Task: estimate the harmonic transition-state theory on r2SCAN+rVV10//rev-vdW-DF2 result for the elementary step Ni(PF3)4* → Ni(PF3)3* + PF3* on NiSi(111) (Ni/Si termination) precovered with 3.9 I per nm² (surface cell area 1.54 nm²) (remark: the same calculation in rev-vdW-DF2 missed its lab check on clean surfaces' barriers; may be too fast, as any rise to the separated fragments isn't counted).
Answer: log₁₀ of the forward rate constant kf (s⁻¹) at 200 °C -0.1, log₁₀ of the forward rate constant kf (s⁻¹) at 300 °C 2.4, log₁₀ of the forward rate constant kf (s⁻¹) at 400 °C 4.2 and log10(reaction probability per collision from the gas) at 300 °C, site blocking by the layer ignored -9.2

Task: estimate the harmonic transition-state theory on RPBE//rev-vdW-DF2 result for CHCCHCHCC(ads) → CCHCHCC(ads) + CH(ads) on Al-terminated ZrAl3-type ZrAl3(110).
Answer: log₁₀ of the forward rate constant kf (s⁻¹) at 200 °C 2.2, log₁₀ of the forward rate constant kf (s⁻¹) at 300 °C 4.2, log₁₀ of the forward rate constant kf (s⁻¹) at 400 °C 5.6 and common logarithm of the rate constant of the back reaction in s⁻¹ per site, at 300 °C and unit coverages 4.1

Q: What does harmonic transition-state theory on r2SCAN+rVV10//rev-vdW-DF2 give for the reaction MoP(PF3)* → Mo(PF3)* + P* on Mo/N-terminated β-Mo2N(001) (remark: the same calculation in rev-vdW-DF2 missed its lab check on barriers; the saddle has no imaginary mode on a rigid slab; the barrier may be too low, as DFT didn't follow the whole path)?
A: The log₁₀ of the forward rate constant kf (s⁻¹) at 200 °C is 2.0, the log₁₀ of the forward rate constant kf (s⁻¹) at 300 °C is 3.9, the log₁₀ of the forward rate constant kf (s⁻¹) at 400 °C is 5.2 and the common logarithm of the rate constant of the back reaction in s⁻¹ per site, at 300 °C and unit coverages is 5.3.

Task: estimate the harmonic transition-state theory on rev-vdW-DF2 result for CFO(ads) → CO(ads) + F(ads) on the Rh(100) surface (remark: this method missed its lab check on barriers; the saddle is mainly another motion than the bond's breaking).
Answer: log₁₀ of the forward rate constant kf (s⁻¹) at 200 °C 8.1, log₁₀ of the forward rate constant kf (s⁻¹) at 300 °C 9.1, log₁₀ of the forward rate constant kf (s⁻¹) at 400 °C 9.9 and common logarithm of the rate constant of the back reaction in s⁻¹ per site, at 300 °C and unit coverages 1.2

Task: estimate the harmonic transition-state theory on rev-vdW-DF2 result for the reaction Ru(acac)3* + O* → Ru(CH3C(O)CHC(CH2)O)(acac)2* + OH* on Ru(0001) precovered with 5.0 O per nm² (1.59 nm² cell, acac: acetylacetonate) (remark: this method missed its lab check on clean surfaces' barriers; may be too fast, as any rise to the separated fragments isn't counted).
Answer: base-10 logarithm of the per-site forward rate constant in s⁻¹ at 200 °C and unit coverages 3.4, base-10 logarithm of the per-site forward rate constant in s⁻¹ at 300 °C and unit coverages 5.0 and base-10 logarithm of the per-site forward rate constant in s⁻¹ at 400 °C and unit coverages 6.2

Q: What does harmonic transition-state theory on RPBE//rev-vdW-DF2 give for the reaction AlH(iPr-amd)* → Al(iPr-amd)* + H* on Al-terminated Ni2Al3(10-11) (iPr-amd: N,N'-diisopropylacetamidinate)?
A: The log₁₀ of the forward rate constant kf (s⁻¹) at 200 °C is 10.5, the log₁₀ of the forward rate constant kf (s⁻¹) at 300 °C is 11.1, the log₁₀ of the forward rate constant kf (s⁻¹) at 400 °C is 11.6 and the common logarithm of the rate constant of the back reaction in s⁻¹ per site, at 300 °C and unit coverages is 13.1.

Q: What does harmonic transition-state theory on r2SCAN+rVV10//rev-vdW-DF2 give for the Cl dissociation step Mo((CH3)3CN)2Cl2* → Mo((CH3)3CN)2Cl* + Cl* on molybdenum(110) at an Si precoverage of 11.4 nm⁻² (surface cell area 1.75 nm²) (remark: the same calculation in rev-vdW-DF2 missed its lab check on clean surfaces' barriers; the surface itself rearranges; an adsorbed state may be short-lived; may be too fast, as any rise to the separated fragments isn't counted)?
A: The log₁₀ of the forward rate constant kf (s⁻¹) at 200 °C is 9.7, the log₁₀ of the forward rate constant kf (s⁻¹) at 300 °C is 10.3 and the log₁₀ of the forward rate constant kf (s⁻¹) at 400 °C is 10.7.

Task: estimate the harmonic transition-state theory on RPBE//rev-vdW-DF2 result for the reaction SiH2Cl2* → SiHCl2* + H* on Ni-terminated δ-Ni2Si(100) (axes b < a < c) precovered with 5.7 CO per nm² (surface cell area 1.05 nm²) (remark: the layer rearranges into a higher form than its reference, and a lower one may exist; an adsorbed state may be short-lived).
Answer: log₁₀ of the forward rate constant kf (s⁻¹) at 200 °C 12.7, log₁₀ of the forward rate constant kf (s⁻¹) at 300 °C 12.8 and log₁₀ of the forward rate constant kf (s⁻¹) at 400 °C 12.9